Calculated properties

At the scalar-relativistic MP2 level, a two-atom system of uncharged La and Re in free space (lowest electronic state found, head-on collision, vs. center-of-mass energy) (remark: not checked against measurements; lacks spin-orbit coupling, which matters here; far from CCSD(T), as second order isn't enough) shows a closest-approach distance at 1 eV of 1.769 angstrom, a closest-approach distance at 3 eV of 1.723 angstrom, a closest-approach distance at 10 eV of 1.622 angstrom and a closest-approach distance at 30 eV of 1.462 angstrom. At the r2SCAN+rVV10 level, a 3-atom In cluster on the bare NiAl(110) surface (lowest in energy among the flat-lying isomers) shows a shortest In-In bond length in the cluster of 3.01 angstrom, a d_min to surface Ni of 2.60 angstrom, a total Bader charge of the cluster of 0.59 e, a net spin magnetisation of the cluster by Hirshfeld partitioning of 0.0 Bohr magnetons and a cluster/support interaction energy with the isolated cluster kept at its adsorbed geometry (positive for attraction) of 6.07 eV. According to r2SCAN, a C–Zr defect pair (C_O–Zr_Al) in alpha-alumina (space group R-3c) (lowest-energy configuration for each charge state) (remark: the supercell may bias an open shell's anisotropy; not checked against measurements) has a lowest eigenvalue of the elastic dipole tensor in charge state 0 (positive for lattice expansion) of 19.7 eV, an intermediate principal elastic dipole component, charge 0 (sign convention: positive = expansive) of 25.3 eV and a highest principal component of the elastic dipole tensor, P_max (charge state 0, positive for expansion of the host) of 30.4 eV. At the PBEsol level, polar orthorhombic (Pca21) HfO2 with Ca on 3.12% of the cation sites and Mo on 3.12% of the cation sites (stress-free, one quasi-random Hf30CaMoO64 cell) (remark: not checked against measurements) shows a Hill bulk modulus, BH of 204 GPa and an arithmetic mean of the Voigt and Reuss shear moduli of 107 GPa. According to LAK on r2SCAN geometries, a Ga atom (bonded to 4 O; 3.80 Å from the defect) at an O vacancy (charge 0; the missing O was bonded to 2 Ga and 1 Zn; nearest metals Ga at 1.5 Å, Ga at 1.7 Å, Zn at 2.0 Å, Zn at 3.5 Å and Ga at 3.6 Å) in amorphous indium gallium zinc oxide with an atomic ratio of In:Ga:Zn = 1:1:2 (remark: such values missed their lab check; a learned potential made the glass) has a NQCC C_Q for Ga-71 of -9.5 MHz. At the r2SCAN+rVV10//rev-vdW-DF2 level, Al(iPr-amd)I2 adsorbed on Al/Cu-terminated θ-CuAl2(101) (iPr-amd: N,N'-diisopropylacetamidinate) (remark: the same calculation in rev-vdW-DF2 missed its lab check on binding energies; some starts fell apart, so it may be short-lived) shows a ΔG_ads (harmonic approximation, 200 °C, 10 Pa) of 0.11 eV, a ΔG_ads (harmonic approximation, 300 °C, 10 Pa) of 0.43 eV and a ΔG_ads (harmonic approximation, 400 °C, 10 Pa) of 0.76 eV. At the r2SCAN ΔSCF on r2SCAN+rVV10 geometries level, a C atom (bonded to O and Mo; one of 4 alike) of intact adsorbed Mo(CO)6 on clean (100) surface of copper (at a coverage of 0.99/nm²) (remark: not checked against measurements; at best metastable, as a reacted form is lower) shows a C 1s core-level shift (work function of the adsorbate-free surface added) with respect to C bound to O and Mo in gaseous molybdenum hexacarbonyl of -2.64 eV, an initial-state part of the C 1s shift (relative to C bonded to O and Mo in gaseous hexacarbonylmolybdenum, after adding the adsorbate-free surface's work function) of 0.17 eV and a final-state (screening) part of the C 1s shift (relative to C bonded to O and Mo in gaseous hexacarbonylmolybdenum, after adding the adsorbate-free surface's work function) of -2.81 eV. At the harmonic transition-state theory on optB88-vdW//rev-vdW-DF2 level, cyclopentadienyl formation on Ir(100) via cyclo[CH(O)CHCHCHCH]* → C5H5* + O* (remark: the same calculation in rev-vdW-DF2 missed its lab check on barriers) shows a log10(kf/s⁻¹) at 200 °C of 7.5, a log10(kf/s⁻¹) at 300 °C of 8.5, a log10(kf/s⁻¹) at 400 °C of 9.2 and a log10 of the reverse rate constant in s⁻¹ at 300 °C, per site at unit coverages of 0.3. According to r2SCAN, an O atom (bonded to 3 In; 2.66 Å from the defect) at an O vacancy with one H 3.6 Å away (charge -1; as H on metal; the missing O was bonded to 3 In and 1 Zn; the metals nearest to the vacant site are In at 1.7 Å, In at 2.0 Å, In at 2.3 Å, In at 3.5 Å and In at 3.9 Å) in amorphous indium gallium zinc oxide with an atomic ratio of In:Ga:Zn = 10:1:1 (remark: such values missed their lab check; a learned potential made the glass; it may ionize in a larger cell; metals trap two of the electrons, and in HSE06 such forms are almost never as stable as charge +1) has a ¹⁷O C_Q of 5.01 MHz and a η (EFG) of 0.72. At the PBEsol level, the band of the Si-O stretch of O bonded to Mg and Si (one mode per cell) at the reacting site after the step O-SiMe3* + MgCp2 → O-Mg(C5H5)* + Si(C5H5)Me3 (earlier: SiMe3(NMe2) binds at O-H and loses NMe2 as HNMe2) on hydroxylated (101) face of α-cristobalite SiO2 with 4.9 OH nm⁻² present as single silanols (1.6 nm² surface cell) (remark: such values missed their lab check in r2SCAN+rVV10; the product may have lower forms) shows a harmonic wavenumber of 1007 cm⁻¹. At the r2SCAN on HSE06 geometries level, a Ca–Cl defect pair (Ca_Zr–Cl_O) in monoclinic zirconia (space group P2_1/c) (charge 0, spin 1/2, on the O site with 3 Zr at a mean 2.09 Å, about C1 symmetry, nucleus: O with 2 Zr at 2.13 to 2.22 Å, 1 Ca at 2.31 Å, 1 Cl at 2.43 Å and 1 O at 2.44 Å, with the most spin) (remark: this charge is never the stable one) shows a ¹⁷O quadrupolar coupling constant CQ of -11.7 MHz and a Voronoi spin population of the atom of 0.689 electrons. According to r2SCAN+rVV10 with HSE06 band edges, a substitutional As impurity at the Sb site (As_Sb) in GaAlSb2 (space group P-4m2) (ordered alloy, under the most favorable growth conditions for the defect, Δμ_As = -1.15 eV and Δμ_Sb = -0.41 eV relative to the elemental phases) (remark: not checked against measurements) has an E_form at the VBM (q = 0) of 0.33 eV and a midgap formation energy of 0.33 eV. According to HSE06 ΔSCF, an N atom (bonded to 1 Si at 1.77 Å and 3 Ga at 1.98 to 2.04 Å; bonded to the added Si; 1.4 Å into the GaN from the interface at the Ga face (0001) of GaN) at a Ga dangling bond (backed by three N) with Si in place of the Ga (charge +1; spin moment 1 μB; 0.8 Å into the GaN from the interface at the Ga face (0001) of GaN) in a stack of SiO2/GaN system (polar GaN orientations) (remark: atoms' shifts narrowly missed their lab check; one small model of the interface; the mean of any spin-split line) has a N 1s binding energy shift with respect to the same atom without the defect of 1.04 eV. According to r2SCAN+rVV10, N2H4 adsorbed on GaN(0001) with NH2 on 3/4 of the top Ga atoms and NH3 on the remaining 1/4 (molecular adsorption, coverage 0.95 nm⁻²) (remark: the slab has an unscreened polarization field) has a surface preparation energy (distortion to the adsorption geometry) of 0.04 eV, a molecular deformation energy on adsorption of 0.00 eV, an interaction energy of adsorbate and substrate frozen in their adsorbed geometries of -0.46 eV, an adsorption energy contribution from nonlocal vdW correlation of -0.14 eV, an adsorption ΔZPE of 0.04 eV and a harmonic wavenumber of the highest-frequency adsorbate mode of 3536 cm⁻¹. According to RPBE//rev-vdW-DF2, SiH2Cl2(ads) → SiHCl2(ads) + H(ads) on Si-terminated IrSi(011), axes b < a < c, at an Cl precoverage of 8.9 nm⁻² (supercell area of 1.57 nm²) (remark: not checked against measurements; the layer rearranges into a higher form than its reference, and a lower one may exist; an adsorbed state may be short-lived) has an energy of reaction with all species adsorbed separately of 0.68 eV. At the HSE06 on r2SCAN geometries level, bulk BAs (F-43m) in which 1.56% of the boron sites are occupied by germanium (impurity density 5.7×10²⁰ cm⁻³) (regularly spaced neutral dopants, constrained to the pristine r2SCAN cell, no SO coupling) (remark: not checked against measurements) shows a Fermi level relative to the conduction band minimum of 0.172 eV. According to r2SCAN, one oxygen atom introduced into the amorphous Cu50Ta50 structure (one simulation cell, preferred (lowest-energy) site, with Ta at 2.08, 2.16, 2.20, 2.20, 2.21 Å, ZPE neglected) (remark: not checked against measurements; the glass itself settled at a site, which makes this unsure; a most stable site has a host atom moved to another place, and a lower one may have been missed; a learned potential made the glass) has an incorporation energy per atom at the most stable site (triplet O2 gas reference) of -4.30 eV. According to transition-state theory on RPBE with r2SCAN+rVV10's prefactor, a single Ti adatom at an A step (with a square microfacet) of Re(0001) (remark: the same calculation in r2SCAN+rVV10 missed its lab check on barriers) has a rate constant k(25 °C) per path for terrace hops of 2.1e+10 s⁻¹ and a rate constant k(100 °C) per path for terrace hops of 5.3e+10 s⁻¹. At the LDA on r2SCAN+rVV10 geometries level, a free-standing (101) slab of tetragonal (P42/nmc) ZrO2 with 6 cation layers (indexed on a 3.6 × 3.6 × 5.2 Å cell, with 2 H2O taken up on each face, doped with 2 La for Zr and 1 O vacancy per 45 Å² cell, dopants in the outermost cation layer) (remark: not checked against measurements; includes a lasting rearrangement of the host) shows a La solution energy with hexagonal La2O3 as reactant and monoclinic ZrO2 as product of -0.872 eV per La. At the r2SCAN+rVV10 level, a neutral Te atom on Ge's site in (110) face of germanium capped with hydrogen atoms (1.36 nm² supercell) (remark: this method missed its lab check) shows a ΔE_seg from layer 6 to the surface layer, negative when the atom prefers the surface layer of -1.30 eV, a total-energy difference E_3rd layer − E_6th layer of -0.01 eV, an energy change on moving the atom from the sixth to the fourth layer of -0.02 eV and an E_seg(6→1) with the top-site H removed as ½ H2, negative if favourable of -1.75 eV. According to a mean-field microkinetic model on optB88-vdW//rev-vdW-DF2 (worse than guessing on published processes), thermal ALD of Pt on Pt(111) from Pt(CH3)3Cp, then O2 (doses: 10 Pa for 2 s then 100 Pa for 10 s, with 5 s purges) (remark: this model missed its lab check; the precursor already loosens a ligand as it lands; the model has no sink for the precursor's carbon, so any that stays limits growth; no growth of Pt, with solid C favoured; that may be false, as this functional puts deposition too far uphill; not yet steady) has a net Pt growth per cycle at 100 °C of 0.0076 atoms/nm². According to HSE06 ΔSCF on r2SCAN geometries, an O atom (neighbours In at 2.12 Å (which has 6 O), In at 2.19 Å (5 O), In at 2.27 Å (6 O)) in amorphous In-Zn oxide (In:Zn = 5:1) (defect-free, quenched sample 4) (remark: not checked against measurements; a learned potential made the glass) has a XPS chemical shift ΔEb of the O 1s level relative to its mean in the defect-free film of -0.82 eV. According to LAK with a full core hole on r2SCAN geometries, an O atom (neighbours Ga at 1.87 Å (which has 4 O), Zn at 1.99 Å (4 O), Zn at 2.05 Å (5 O), Zn at 2.06 Å (4 O)) in non-crystalline Ga-Zn oxide of metal composition Ga:Zn = 1:5 (defect-free, melt-quenched sample 5, broadened by 1 eV, energy scale aligned to the experimental peak of ZnO) (remark: such values missed their lab check; a learned potential made the glass) has an O K-edge onset energy (σ = 0.25 Mb) of 532.37 eV, an E_centroid (O K-edge XAS, 528–548 eV) of 538.59 eV, an energy of the 1st of 3 peaks in the oxygen K-edge X-ray absorption spectrum of 534.2 eV, an O K-edge NEXAFS peak energy (2nd peak out of 3) of 536.0 eV and an O K-edge photoabsorption peak location (no. 3 of 3) of 543.8 eV. According to r2SCAN molecular dynamics, the recoil ejection of O from the surface of initially bare TiN(100), then modified (N replaced by 2 O: 2.8 per nm²) (kick along the outward normal to the O atom, which has 1 O-Ti bond to the surface and is outermost, 0.71 nm² cell at 0 K, one trajectory after a recoil of 8.519 eV) has a magnetization integrated over the atomic spheres of the O at 5.66 fs of 0.00 Bohr magnetons, a magnetization integrated over the atomic spheres of the O at 12.96 fs of 0.93 Bohr magnetons, a magnetization integrated over the atomic spheres of the O at 20.58 fs of 1.06 Bohr magnetons, a magnetization integrated over the atomic spheres of the O at 31.89 fs of 1.18 Bohr magnetons, a magnetization integrated over the atomic spheres of the O at 45.88 fs of 1.23 Bohr magnetons and a magnetization integrated over the atomic spheres of the O at 59.19 fs of 1.27 Bohr magnetons. According to r2SCAN+rVV10, the reaction Ta-N + HCl → Ta-Cl + H-N of one molecule with one Ta-N bond in amorphous Ta3N5 network (site-averaged over 3 representative bonds) (remark: this method missed its lab check on reaction energies; a learned potential made the glass; the search is unsure in glasses with a metal; many such bonds gave no path; at some sites the attacked bond doesn't fully break) has a reaction energy relative to the gas-phase molecule and the pristine glass (negative = exothermic) of 1.57 eV. At the PBEsol on r2SCAN geometries level, a substitutional Fe impurity at the Hf site (Fe_Hf) in hafnium nitride (HfN) (space group Fm-3m) (remark: not checked against measurements) shows a heat of solution of iron (references: bulk Fe and bulk Hf) of 3.49 eV. At the rev-vdW-DF2 level, solid Ga(CH2SiMe3)3 (CH2SiMe3 has SMILES C[Si](C)(C)[CH2-]) (molecular crystal, SG P-1, 2 f.u./primitive cell, hypothetical packing modeled on the In analog) (remark: this method missed its lab check on differences between like compounds) shows a ΔE_ZPE (gas minus crystal) of -5.5 kJ/mol. At the HSE06 level, a Ca–vacancy defect pair (Ca_Al–Va_N) in 2H-aluminum nitride (charge +1, spin 1/2, about Cs symmetry, nucleus: Al with 3 N at 1.82 to 1.85 Å, with the most spin, mean of 2 alike) (remark: the isotropic part lacks core polarization) shows a ²⁷Al isotropic hyperfine coupling constant of 84.4 MHz and an axial part b of the aluminum-27 hyperfine interaction (A∥ = A_iso + 2b) of 16.3 MHz. According to ωB97X-D3(BJ), the transition state of the gas-phase ligand exchange Ni(Me-amd)2 + SiH2Cl2 → Ni(Me-amd)Cl + SiH2ClN(C(CH3)(NCH3))(CH3) (triplet path, step 2 of 2; Me-amd: N,N'-dimethylacetamidinate) has a r(Si–N) for the bond made in the reaction of 1.91 angstrom and a Si–N Mayer BO (bond made in the reaction) of 0.69. At the r2SCAN with a full core hole level, an O atom (of a hydroxyl; neighbours Ga at 1.91 Å (which has 5 O), In at 2.32 Å (6 O); H at 0.973 Å; 0.97 Å from the defect) at interstitial H (charge +1; as a hydroxyl; nearest metals Ga at 2.4 Å, In at 2.7 Å, Ga at 2.8 Å, Ga at 3.0 Å and In at 3.2 Å) in non-crystalline In-Ga oxide of metal composition In:Ga = 2:1 (remark: such values missed their lab check; a learned potential made the glass) shows an O K-edge absorption onset shift relative to the same atom without the defect of 1.42 eV and an O K-edge XAS centroid shift vs. the same atom in the defect-free structure of 0.61 eV. At the r2SCAN + T-matrix and Boltzmann transport level, a substitutional Mn atom (Mn_Si) in diamond cubic silicon (charge state +1, 2 unpaired electrons, free-carrier scattering neglected) (remark: this method missed its lab check on dopants that give free carriers; leaves out scattering by the defect's spin or reorientation) shows a lattice thermal conductivity at 300 K for a defect concentration of 1 × 10¹⁷ cm⁻³ of 164 W/(m K), a κL at 300 K with 1 × 10¹⁸ defects/cm³ of 160 W/(m K), a κL at 300 K with 1 × 10¹⁹ defects/cm³ of 136 W/(m K) and a phononic thermal conductivity at 300 K with 1 × 10²⁰ defects per cubic centimeter of 76.2 W/(m K). According to r2SCAN, low-density amorphous InGaZnO4 (5.53 g/cm³) with one O atom replaced by F (original O-site coordination: Ga, Zn and In at 1.81, 1.92 and 2.13 Å, respectively) (remark: a learned potential made the glass; not checked against measurements; one site in one model) has a Fermi level, counted upwards from the conduction band minimum, at which the ion takes two electrons and parts into a neutral O vacancy and a distant ion (charge +1) of 0.32 eV.